First-principles data

At the SevenNet-0 (machine-learned potential) level, A15 V₃Pd shows a formation energy from the elements of -0.15 eV atom⁻¹. At the HSE06 hybrid DFT level, the V(Ag)× defect in SrAg₆F₈ (strontium silver fluoride) in R3̄ (30-atom supercell, elemental reference states) (remark: doubtful: it includes the strain energy of another functional's geometry) shows a formation energy E_f of 1.29 eV. According to MACE-MPA-0 (machine-learned potential), the V(C)× defect (site 3 of 4) in C3 Si2 Zr1 in Pmm2 (48-atom supercell, elemental reference states) has a formation energy E_f of -1.00 eV. According to HISS, the (11-20) surface of SrTiO3 in R-3 (8.0 Å film) has a calculated VBM–CBM gap of 5.97 eV. In the lab, bulk SrTiO3 (Pm-3m) shows a band gap of 3.2 eV (bulk). According to AM05, intermetallic Pd₅Al₂ in C2/c has a near-Fermi-level density of states (DOS, window half-width ≈ 0.4 eV) of 0.392 states/eV per atom. According to SCAN+rVV10, the Zn(Cr) defect (site 1 of 2) in MnCr₂TiSe₆ (manganese chromium titanium selenide) in R3 (site fraction 1/6) has a net spin magnetisation per cell of 1 μ_B and a largest local magnetic moment (spin contribution) of 4.170 μ_B. At the r2SCAN meta-GGA level, As3 Ga3 In1 P1 (010) in P1 (8.1 Å thin film) shows a CBM depth below vacuum of 3.88 eV. At the HSE06 hybrid DFT level, C2 Sc1 Se2 Y3 (112̄0) in P3m1 (9.1 Å thin film) shows a surface energy σ of 1.38 J/m2. According to GGA-PBEsol, the Hᵢ× defect in RuAgBi₂O₆ (ruthenium silver bismuth oxide) in R3 (30-atom supercell, elemental reference states) (remark: doubtful) has a formation energy E_f of -0.59 eV. At the MGGAC level, intermetallic MgPdAu₆ in Fmmm shows a near-Fermi-level density of states (DOS, window half-width ≈ 0.2 eV) of 0.288 states/eV per atom. At the HSE06 hybrid DFT level, intermetallic Ti₅InBi₂ in C2/c shows a near-Fermi-level density of states (DOS, window half-width ≈ 0.4 eV) of 0.593 states/eV per atom. At the DFT-LDA level, an atomically thin sheet of SnS (tin monosulfide) in Cmc2₁ (layer count 5) shows a CBM depth below vacuum of 3.81 eV. Experimentally, SnS (Pnma) has an electron affinity of 3.65 eV (single crystal, 300 K, XPS and IPES). At the HSE06 hybrid DFT level, the Geᵢ× defect in Ir₃PtGe₄ (iridium platinum germanide) in Pm (32-atom supercell, elemental reference states) (remark: doubtful: it includes the strain energy of another functional's geometry) shows a formation energy E_f of 2.60 eV. At the r2SCAN+rVV10 level, As2 Pb1 Te4 in Cm shows a volume of 29.9 Å³/atom. At the GGA-PBEsol level, a (110) thin film of intermetallic Sr₂AuBi (ca. 8 Å thick, outermost bismuth exchanged for arsenic) shows a mean NN distance of 3.227 Å, a geometric thickness (center to center of the outermost atoms) of 5.341 Å and a nearest-neighbour separation between a substitutional atom and the host film of 3.196 Å. According to r2SCAN+SOC, intermetallic TiRuRhIn (110) in F4̄3m (6.6 Å thin film) has a WF of 4.35 eV. According to rev-vdW-DF2, the (010) surface plane of Cs₂LiSb (cesium lithium antimonide) in Cmcm (8.7 Å thin film) (remark: doubtful: it includes the strain energy of another functional's geometry) has a surface energy σ of 0.34 J/m2. At the HSE06 hybrid DFT level, the V(Ge)× defect (site 2 of 7) in SnGe₁₃ (tin germanide) in Imm2 (periodic cell with 28 atoms) shows a near-Fermi-level density of states (DOS, window half-width ≈ 0.4 eV) of 0.116 states/eV per atom. According to rev-vdW-DF2, a neutral S-on-Se antisite (site 3 of 4) in Sn2PtS2Se4 in P3m1 (63-atom cell, from the pure elements) (remark: doubtful: it includes the strain energy of another functional's geometry) has a formation energy E_f of -0.19 eV. According to HSE06+D3, an atomically thin sheet of At1 Ca1 F1 in P4/nmm (layer count 3) has a calculated VBM–CBM gap of 3.97 eV. According to DFT-LDA, a (112̄0) thin film of intermetallic LaHg₂ (roughly 8 angstroms thick) has a near-Fermi-level density of states (DOS, window half-width ≈ 0.2 eV) of 0.928 states/eV per atom. At the HSE06 hybrid DFT level, the (101̄0) surface plane of V₃Mo₃Sb₂ (vanadium molybdenum antimonide) in R32 (6.1 Å thin film) shows a near-Fermi-level density of states (DOS, window half-width ≈ 0.2 eV) of 0.487 states/eV per atom. At the r2SCAN+rVV10 level, Ga2 Ge1 Te1 (110) in I4̄2d (4.2 Å thin film) (remark: doubtful: it includes the strain energy of another functional's geometry) shows a surface energy σ of 0.60 J/m2. According to SevenNet-l3i5 (machine-learned potential), the Mg(Cu)× defect (site 1 of 4) in intermetallic Mg₃YCu₈ in P1 (36-atom supercell, elemental reference states) has a formation energy E_f of 0.47 eV.